Simulation summary

## YTlSe2 [No. 166]
DFT (r2SCAN) results
static dielectric constant: 21.7

## Li2InYSe4 [P2/m]
DFT (r2SCAN) results
remark: doubtful
static dielectric constant: 27.5

## ScGaF6 [No. 148]
DFT (PBEsol) results
static dielectric constant: 7.2

## KLiMgSe2 [No. 119]
DFT (PBEsol) results
static dielectric constant: 11.1

## silver lanthanum molybdate (LaAgMo2O8) [No. 82], at 15 GPa
DFT (PBEsol) results
static dielectric constant: 17.0

## ZnGa2SeSTe2 [P1], -1% biaxial strain in the (100) plane
DFT (PBEsol) results
remark: doubtful
static dielectric constant: 12.3

## GeSi3C4 [No. 115], -1.5% uniaxial strain along [001]
DFT (PBEsol) results
static dielectric constant: 10.6

## BaSr2CaSe2S2 [No. 10]
r²SCAN+D3(BJ)-ATM results
static dielectric constant: 13.6

## Li2O [Fm-3m], +6.75% shear strain between [001] and [110]
DFT (r2SCAN) results
static dielectric constant: 7.1
experiment: unstrained Li2O (Fm-3m): static permittivity 8.8 (polycrystal, 298 K)

## BeCdSeTe [Pmm2]
DFT (PBEsol) results
remark: doubtful
static dielectric constant: 10.8

## scheelite-type lead(II) tungstate, started as I41/a
DFT (r2SCAN) results
static dielectric constant: 23.9
experiment: static permittivity 21.4 (ceramic, microwave frequency)

## zircon (ZrSiO4)
DFT (r2SCAN) results
static dielectric constant: 12.4
experiment: static permittivity 12 (zircon, ceramic, approximate value)

## Cu2Al2SeS3 [Pm]
DFT (PBEsol) results
static dielectric constant: 6.5

## PbF3 [No. 225]
DFT (r2SCAN) results
static dielectric constant: 7.6

## bismuth trioxide (Bi2O3) [No. 114]
DFT (r2SCAN) results
static dielectric constant: 34.2
experiment: Bi2O3 (P21/c): static permittivity 18.2 (298 K, at 2 MHz)

## K3AgO2 [Ibam]
DFT (PBEsol) results
static dielectric constant: 8.5